We ran DFT (r2SCAN) on MnTcF6 (space group No. 102) and found that its largest altermagnetic band splitting is 0.17 eV, its average AM spin splitting is 0.021 eV and its energy by which the lowest altermagnetic ordering is favored over its best non-AM competitor is 0.9 meV per magnetic atom. When MnFeF4 (space group No. 109) is calculated with r²SCAN+U, the largest altermagnetic band splitting is 0.31 eV, the average AM spin splitting is 0.064 eV and the energy by which the lowest altermagnetic ordering is favored over its best non-AM competitor is 7.4 meV per magnetic atom. We ran r²SCAN+U on CrF3 (space group No. 70) and found that its largest altermagnetic band splitting is 0.18 eV, its average AM spin splitting is 0.036 eV and its energy by which the lowest altermagnetic ordering is favored over its best non-AM competitor is 3.8 meV per magnetic atom. When LiMnVCl6 (space group Pnn2) is calculated with r²SCAN+U, the largest altermagnetic band splitting is 0.23 eV, the average AM spin splitting is 0.035 eV and the energy by which the lowest altermagnetic ordering is favored over its best non-AM competitor is 0.6 meV per magnetic atom. When MnSiP2 (space group No. 122) is calculated with DFT (r2SCAN), the largest altermagnetic band splitting is 0.26 eV, the average AM spin splitting is 0.042 eV and the energy by which the lowest altermagnetic ordering is favored over its best non-AM competitor is 78.0 meV per magnetic atom. We ran DFT (r2SCAN) on TcOF2 (space group No. 9) and found that its largest altermagnetic band splitting is 0.11 eV, its average AM spin splitting is 0.023 eV and its energy by which the lowest altermagnetic ordering is favored over its best non-AM competitor is 5.6 meV per magnetic atom. When CuMn2F6 (space group No. 14) is calculated with r²SCAN+U, the largest altermagnetic band splitting is 0.28 eV, the average AM spin splitting is 0.056 eV and the energy by which the lowest altermagnetic ordering is favored over its best non-AM competitor is 0.7 meV per magnetic atom. When Ca2FeAlO5 (space group No. 46) is calculated with DFT (r2SCAN), the largest altermagnetic band splitting is 0.03 eV, the average AM spin splitting is 0.007 eV and the energy by which the lowest altermagnetic ordering is favored over its best non-AM competitor is 3.8 meV per magnetic atom.